{"compound": "gas-phase bond cleavage in WFCl₄⁻ yielding WFCl₃ + Cl⁻", "method": "ωB97M-V//ωB97X-D3(BJ)", "remark": "not checked against measurements", "reaction energy for dissociation at 0 K [eV]": 2.75}
{"compound": "dissociation of WF₂(NH₂)⁺ into WF₂ and NH₂⁺ in the gas phase", "method": "ωB97M-V//ωB97X-D3(BJ)", "remark": "not checked against measurements; a ground state's spin is unsure", "reaction energy for dissociation at 0 K [eV]": 6.99}
{"compound": "gas-phase bond cleavage in MoHF₄⁻ yielding MoF₄ + H⁻", "method": "ωB97M-V//ωB97X-D3(BJ)", "remark": "not checked against measurements", "reaction energy for dissociation at 0 K [eV]": 4.19}
{"compound": "gas-phase dissociation Se(OH)(OiPr)⁺ → Se(OH)⁺ + OiPr", "method": "ωB97M-V//ωB97X-D3(BJ)", "remark": "not checked against measurements; the ion is at best metastable", "reaction energy for dissociation at 0 K [eV]": 3.38}